With DFT (r2SCAN), we obtain for Co at the Σ13 (510)[001] symmetric tilt grain boundary in fcc Cu (one solute atom per 0.98 nm²) (remark: this method missed its lab check) an E_seg at the most favorable segregation site, relative to a substitutional site in bulk Cu (negative if bound) of -0.12 eV.